Simulation summary

Si located at the Σ5 (001) twist grain boundary of bcc Mo (one solute atom per 0.99 nm²) was studied in DFT-PBEsol (remark: the same calculation in r2SCAN missed its lab check), where its min E$_{seg}$ vs. substitutional solute in bulk Mo (E$_{seg}$ < 0: segregation favored) equals -0.80 eV.